Calculated properties

Within r²SCAN, a pair made of Si on the C site and substitutional Ti on the Si site in 4H-SiC (P6₃mc) (4H polytype, charge +3, Cs symmetry, local vibrational mode: the 3rd highest of 6, mostly of atoms other than the defect's Si, in a phonon gap) (remark: the ground state's spin is unsure) is found to have a fractional contribution to the mode kinetic energy from a C neighbour 1.88 Å away from the Si of the defect of 0.29, a modal KE fraction (nearby C, higher value of 2) of 0.17, a fractional contribution to the mode kinetic energy from a C neighbour 1.87 Å away from the Si of the defect of 0.09, a modal kinetic energy fraction (one Si at 2.44 Å from the defect Si) of 0.08, a fractional contribution to the mode kinetic energy from a C neighbour 1.93 Å away from the Si of the defect of 0.05 and a modal KE fraction (nearby C, lower value of 2) of 0.02.
Within r²SCAN, a pair made of substitutional C on the O site and substitutional Ta on the Hf site in ferroelectric orthorhombic HfO₂ (charge +3, at a 3-fold site of O, C1 symmetry, local vibrational mode: the only one) is found to have a KE(defect C)/KE(mode) of 0.82, a fraction of the mode's kinetic energy on one O atom 1.49 Å from the defect C atom of 0.09 and a fraction of the mode's kinetic energy on one O atom 1.51 Å from the defect C atom of 0.05.
Within r²SCAN, a pair made of substitutional B on the Ga site and a Ga vacancy in GaN (charge -2, C1 symmetry, local vibrational mode: the highest of 5 found about its light atoms) (remark: the defect has a further local mode, which wasn't calculated) is found to have a KE(defect B)/KE(mode) of 0.48, a fraction of the mode's kinetic energy on one N atom 1.59 Å from the defect B atom of 0.18, a fraction of the mode's kinetic energy on one N atom 1.66 Å from the defect B atom of 0.06, a fraction of the mode's kinetic energy on one N atom 1.67 Å from the defect B atom of 0.05, a fraction of the mode's kinetic energy on one N atom 1.65 Å from the defect B atom of 0.04 and an angle of the mode eigenvector to the crystallographic c axis at the defect's boron atom of 67 deg.
N on O's site in cubic Y2O3 (Ia-3) (charge +4, C1 symmetry, local vibrational mode: the highest of 3) was studied in r²SCAN, where its KE(defect N)/KE(mode) equals 0.59, its fraction of the mode's kinetic energy on one O atom 1.36 Å from the defect N atom equals 0.23, its fraction of the mode's kinetic energy on one O atom 1.37 Å from the defect N atom equals 0.17 and its angular deviation from ⟨111⟩ of the motion of the nitrogen atom in the defect equals 18 deg.
Be on In's site next to N on P's site in zinc-blende InP (F-43m) (charge +2, Cs symmetry, local vibrational mode: the 7th highest of 9 found about its light atoms, in a phonon gap) was studied in r²SCAN, where its modal KE fraction (nearby In, lower value of 2) equals 0.03.
A pair made of substitutional Se on the S site and a H interstitial in 2H-MoS₂ (2H polytype, at the measured lattice, charge -1, Cs symmetry, local vibrational mode: the 3rd highest of 3, a bend or wag of H across its bond to S) was studied in r²SCAN, where its KE(defect H)/KE(mode) equals 0.97, its fraction of the mode's kinetic energy on one S atom 1.44 Å from the defect H atom equals 0.02 and its angle of the mode eigenvector to the crystallographic c axis at the defect's hydrogen atom equals 87 deg.
A pair made of substitutional B on the Ge site and a Si vacancy in zinc-blende Si₀.₅Ge₀.₅ (an ordered alloy, charge 0, C3v symmetry, local vibrational mode: the 2nd highest of 3, in a phonon gap) was studied in r²SCAN (remark: may depend on the cell's size and k-points), where its KE(defect B)/KE(mode) equals 0.41, its fraction of the mode's kinetic energy on a Si atom 2.03 Å from the defect's B atom (largest fraction among 3 such atoms) equals 0.12, its 2nd largest fractional contribution to the mode kinetic energy among the 3 Si neighbours 2.03 Å away from the B of the defect equals 0.11, its 3rd highest kinetic energy distribution (KED) fraction among the 3 silicon atoms 2.03 Å from the defect's boron equals 0.10, its modal KE fraction (nearby Ge, higher value of 2) equals 0.07 and its modal KE fraction (nearby Ge, lower value of 2) equals 0.06.